DFT results

With DFT-HSE06, we obtain for GdCu8Cd3GaGe3Te4Se12 [Pm] a theoretical band gap of 1.06 eV.

With RPBE, we obtain for the (0001) surface of Tc3Co [R-3m, No. 166] an adsorption energy of H by RPBE of -0.75 eV, an adsorption energy of NH by RPBE of -0.63 eV and an adsorption energy of H less that of NH by RPBE of -0.12 eV.

Calculations on the (11-20) surface of 2H-LiNbS2 [P63/mmc] (against: TiO2) with r²SCAN+rVV10 yield a semilocal ionisation energy of 4.05 eV and a semilocal electron affinity of 3.24 eV.

With r²SCANh, we obtain for Li7BiTe2 [I4/mmm, No. 139] a theoretical least direct gap of 2.43 eV, a theoretical band gap with spin-orbit coupling of 1.53 eV, a density of 4.01 g/cm³ and an energy above competing phases of 18 meV/atom.

Calculations on hydrogen in an interstitial position in Zn4Ta2O9 [P-3c1, No. 165] with derived from HSE06, and from the study of a defect (r²SCAN, against HSE06's band edges) yield a formation energy of H⁺ at hydrogen's donor level of 1.64 eV.

With BEEF-vdW, we obtain for B2 FeCo [Pm-3m, No. 221] a largest atomic moment of 2.89 μB, a magnetisation of 2.28 T, a size of the spin polarisation at Fermi level of 54 % and a lead of parallel spins over the best other order of 237 meV per magnetic atom. Measurements on it find an ordered moment of 2.9 μB (for Fe, ordered alloy, neutron diffraction and magnetometer) and a saturation magnetisation of 2.433 T (wairauite).

With OFR2, we obtain for antiperovskite Fe3ZnC a density of 7.81 g/cm³ and a states at Fermi level of 0.65 per eV per atom.

With DFT-r2SCAN, we obtain for Hf4C3O [Pm-3m, No. 221] (face: (5 1 1)) a share of the equilibrium shape on {511} of 0.0 %.

Calculations on the (011) surface of Rb4NaTiWO3F9 [Pm] with DFT-r2SCAN (remark: perhaps lowered by a distortion) yield a surface energy of 0.33 J/m2.

With DFT-r2SCAN, we obtain for the (110) surface of half-Heusler MgPtSb a work function of 4.41 eV.

With DFT-r2SCAN, we obtain for AuInO2 [C2/m, No. 12] (remark: with spin-orbit coupling) an energy above competing phases of 51 meV/atom.

With DFT-r2SCAN, we obtain for La3Y2Hf5N10 [C2/m, No. 12] a formation energy of -1.84 eV/atom.

Calculations on the (132) surface of Pb19SnO20 [P4] with DFT-r2SCAN yield a surface energy of 0.32 J/m2.

With r²SCANh, we obtain for BaPdSe [P2_13, No. 198] a theoretical least direct gap of 1.71 eV, a theoretical band gap with spin-orbit coupling of 1.23 eV, a density of 6.61 g/cm³ and an energy above competing phases of 251 meV/atom.

With DFT-r2SCAN, we obtain for Cr12FeSi26 [I4/m, No. 87] a formation energy of -0.24 eV/atom.

With vdW-DF-cx, we obtain for CsRbHg [R3m, No. 160] a formation energy of -0.09 eV/atom.

With DFT-HSE06, we obtain for MnTiO4 [P2_1/c, No. 14] a volume of 9.7 Å³/atom.

Calculations on Sc2Zr2Tl4C3 [P-3m1] with DFT-r2SCAN yield an energy above competing phases of 24 meV/atom and a states at Fermi level of 0.35 per eV per atom.

Calculations on the (11-20) surface of Mn2Rh3Bi [P-3m1] with DFT-r2SCAN yield a surface energy of 1.34 J/m2.

Calculations on Zr2VCo2IrGeBi2 [Imm2] with DFT-r2SCAN yield a bulk modulus of 142 GPa.

Calculations on AgMg2GaSe4 [Pmn2_1, No. 31] with G0W0 from r²SCAN, before the exciton yield a theoretical band gap by G0W0, before the exciton of 3.03 eV.

Calculations on pyrite-type MgSe2 [Pa-3, No. 205] with r²SCAN+rVV10 yield a shear modulus of 35 GPa and a Young's modulus of 87 GPa.

Calculations on LiInI3 [R-3] with optB88-vdW yield a theoretical least direct gap of 1.61 eV.

Calculations on ThMgAl44Si14 [P4/m, No. 83] with DFT-r2SCAN yield a formation energy of 0.14 eV/atom.